Calculated properties

formula	case	functional	remark	result
amorphous HfO2 surface bearing 6.7 OH groups per nm²	reaction O-H* + HfCpCl3 → O-HfCl3* + CpH (HfCpCl3 = trichloro(cyclopentadienyl)hafnium) at a full inhibitor layer of butanethiol (bound by BuSH + OH* → C4H9S* + H2O; 3.3 per nm²), 1.19 nm² supercell	r2SCAN+rVV10	not checked against measurements; a surface atom is drawn up, over an unknown barrier; one patch of a glass that a learned potential made	energy of the adsorbed products relative to the separated reactants 0.32 eV
SiO2(101) (α-cristobalite, 4.9 surface Cl/nm²)	reaction Cl* + RuO4 → RuO4Cl* (bound by one of its O in the place of that Cl), 10 Pa gas pressure, 1.63 nm² cell	transition-state theory on HSE06-D3(BJ)//r2SCAN+rVV10	r2SCAN+rVV10 missed its lab check on sticking probabilities; the product can fall back, so it assumes a further step that takes 1 s	log10 of the net rate per site in s⁻¹ at 150 °C, ignoring competing reactions -16.8; log10 of the net rate per site in s⁻¹ at 250 °C, ignoring competing reactions -15.9; log10 of the net rate per site in s⁻¹ at 350 °C, ignoring competing reactions -15.3; log10 of the net rate per site in s⁻¹ at 450 °C, ignoring competing reactions -14.8
bare W(110)	tetrakis(dimethylamido)hafnium adsorbed on a full inhibitor layer of butyltrihydroxysilane (bound by Si(nBu)(OH)3 → SiC4H11O3* + ½ H2; 5.4 per nm²), 1.48 nm² cell, gas at 10 Pa	transition-state theory on rev-vdW-DF2//r2SCAN+rVV10	not checked against measurements; with estimated vibrations	log10 of the equilibrium fractional coverage of the molecular (non-dissociated) precursor state at 250 °C, ignoring its reactions -11.4
clean TiN(100) surface	reaction RuCpEt(CO)2 → Ru(C5H5)Et(CO)* + CO* (RuCpEt(CO)2 = dicarbonyl(cyclopentadienyl)(ethyl)ruthenium) at a full inhibitor layer of acetylacetone (enol) (bound by Hacac → C5H7O2* + ½ H2; 3.4 per nm²), 1.78 nm² supercell	optB88-vdW//r2SCAN+rVV10	not checked against measurements; from a constrained structure, not a true saddle	E_TS − E(separated reactants) 3.53 eV; change in transition-state energy due to the inhibitor (inhibited − uninhibited, most favorable site on each) 4.03 eV